- Ta$_{3}$SiC$_{2}$(10$\bar{1}$2) surface [P6$_{3}$/mmc, hexagonal]: DFT (r2SCAN) surface energy 2.04 J/m2
- SmRu$_{2}$Si$_{2}$(0 0 1) surface [I4/mmm, tetragonal]: DFT (r2SCAN) surface energy 1.56 J/m2
- Zr$_{3}$Sn(0 1 0) surface [Cmcm, orthorhombic]: DFT (r2SCAN) surface energy 1.28 J/m2
- AgMg8Hg7Te16 [P-4], (100) surface: DFT (r2SCAN) surface energy 0.27 J/m2
- NaLiBa$_{3}$Ca$_{5}$B$_{6}$N$_{12}$(1 1 $\bar{1}$) surface [Cm, monoclinic]: DFT (r2SCAN) (remark: may be polar) surface energy 1.18 J/m2
- ScMnCo$_{2}$(3 1 1) surface [Fm$\bar{3}$m, cubic]: DFT (r2SCAN) surface energy 1.76 J/m2
- CoRhGa$_{2}$(2 1 0) surface [Fm$\bar{3}$m, cubic]: DFT (PBEsol) surface energy 1.82 J/m2
- Tl$_{6}$Cd$_{2}$Br$_{3}$Cl$_{7}$(1 0 1) surface [Pm, monoclinic]: r²SCAN+rVV10 surface energy 0.26 J/m2
- Th$_{6}$Pd$_{16}$In$_{7}$(1 1 1) surface [Fm$\bar{3}$m, cubic]: DFT (r2SCAN) surface energy 1.23 J/m2
- GaAl2P3 [Cc], (010) surface: DFT (r2SCAN) surface energy 0.96 J/m2
- Sc$_{3}$Ge$_{6}$SbTe$_{12}$(0 1 $\bar{1}$) surface [P$\bar{1}$, triclinic]: r²SCAN+rVV10 surface energy 0.39 J/m2
- Bi5Nb3O16 [P2], (110) surface: DFT (r2SCAN) surface energy 0.82 J/m2